We ran HSE06 on SrZr(BO3)2 [R-3, rhombohedral] and found that its volume is 12 Å³ per atom.
When a (001)-oriented surface of MoSi2-type Hf2Cu [I4/mmm, tetragonal] is calculated with r2SCAN, the work function Φ is 4.4 eV.